copper palladium platinum oxide (CuPdPt2O6) [#65] by r2SCAN+U => average Cu Bader charge 1.24 e, average Pd Bader charge 0.97 e, average Pt Bader charge 1.61 e, average O Bader charge -0.91 e
Y3SeS2 [#164] by DFT (r2SCAN) => volume-specific absorption cross-section σ_abs/V of a small sphere in H₂O (400–700 nm) 62 μm²/μm³, volume-specific absorption cross-section σ_abs/V of a small sphere in H₂O (700–1350 nm) 3.3 μm²/μm³
TcICl3 [#9] by r2SCAN+rVV10 shifted to the HSE06 gap => refractive index n (λ → ∞) 2.43, high-frequency dielectric constant ε∞ 5.89, RI at 589 nm 3.02, long-wavelength refractive-index anisotropy 0.271, double refraction for 589 nm light 0.521, photon energy at which the direct absorption coefficient reaches 1 μm⁻¹ 1.93 eV
Zr-Fe compound Zr3Fe [#12] by DFT (r2SCAN) => L* value 80, a* (CIELAB colour) 0.00, CIELAB b* 2, chroma C* 2
distrontium stannate (Sr2SnO4) [#55] by DFT (r2SCAN) => number of electrons in occupied 5s states per Sn atom 0.7, barycentre of the filled part of the Sn 5s band referenced to the valence band edge Ev -5.29 eV, number of electrons in occupied 5p states per Sn atom 0.9, barycentre of the filled part of the Sn 5p band referenced to the valence band edge Ev -2.78 eV, number of electrons in occupied 2p states per O atom 5.2, barycentre of the filled part of the O 2p band referenced to the valence band edge Ev -1.19 eV
ruthenium aluminum silicide (Ru4Al3Si) [#166] by DFT (r2SCAN) => interband part of Im ε(ω) at a photon energy of 0.5 eV 25, interband part of Im ε(ω) at a photon energy of 0.75 eV 6.8, interband part of Im ε(ω) at a photon energy of 1 eV 3.3, interband part of Im ε(ω) at a photon energy of 1.25 eV 2.1, interband part of Im ε(ω) at a photon energy of 1.5 eV 1.6, interband part of Im ε(ω) at a photon energy of 2 eV 2.8
Sr-Cu-Al compound Sr2CuAl7 [#115] by DFT (r2SCAN) => intraband plasma frequency 4.14 eV, root-mean-square Fermi velocity 7.44 ×10⁵ m/s, figure of merit ρ0λ 22.6 ×10⁻¹⁶ Ω m², lowest free-carrier plasma energy 1.93 eV, max. plasma freq. 4.88 eV, ρλ product along the best axis 16.8 ×10⁻¹⁶ Ω m²
calcium yttrium copper silicide (CaYCuSi3) [#69] by DFT (r2SCAN) => formation energy -0.67 eV per atom
palladium aluminum silicide (Pd4AlSi) [#62] by DFT (r2SCAN) => formation energy -0.72 eV per atom
cesium tetrafluoroarsenite (CsAsF4) [#4] by DFT (r2SCAN) => electric field gradient Vzz at Cs -1.85 ×10²¹ V/m², Cs quadrupolar asymmetry parameter ηQ 0.59, absolute value of the nuclear quadrupole coupling constant of cesium 0.153 MHz, highest pure quadrupole resonance frequency of cesium 0.032 MHz, electric field gradient Vzz at As -23.5 ×10²¹ V/m², As quadrupolar asymmetry parameter ηQ 0.22
SrLa2Si6 [P6/mmm] by DFT (r2SCAN) => ρλ along the worst axis 23.3 ×10⁻¹⁶ Ω m²
MnGeO [#31] by DFT (r2SCAN) => absolute value of the nuclear quadrupole coupling constant of germanium 73.9 MHz, highest pure quadrupole resonance frequency of germanium 12.2 MHz, electric field gradient Vzz at O 4.49 ×10²¹ V/m², O quadrupolar asymmetry parameter ηQ 0.71, absolute value of the nuclear quadrupole coupling constant of oxygen 2.78 MHz, highest pure quadrupole resonance frequency of oxygen 0.771 MHz
Ra-Pb-Sn compound RaPbSn [#156] by DFT (r2SCAN) => formation energy -0.58 eV per atom
CsTl2IrBr8 [P2/m] by r2SCAN+rVV10 => spontaneous magnetization 0.031 T, spin polarization at EF -78 %
rubidium actinium chromium oxide (RbAcCr2O8) [#164] by DFT (r2SCAN) => formation energy -2.38 eV per atom
V-Mo-Ir compound V14MoIr [#123] by DFT (r2SCAN) => intraband plasma frequency 5.95 eV, root-mean-square Fermi velocity 3.80 ×10⁵ m/s, figure of merit ρ0λ 5.62 ×10⁻¹⁶ Ω m², lowest free-carrier plasma energy 5.92 eV, max. plasma freq. 6.00 eV, ρλ product along the best axis 5.55 ×10⁻¹⁶ Ω m²